First-principles data

| formula | symmetry | case | functional | result |
|---|---|---|---|---|
| Ag₂NiSn | P4/nmm | - | DFT (PBEsol) | average DOS within approximately ±0.2 eV of the Fermi level 0.440 states/eV per atom |
| Hf₂Si | - | (101) film, about 10 Å thick, with Ge for the outermost Si | DFT (PBE) | work function φ 3.15 eV |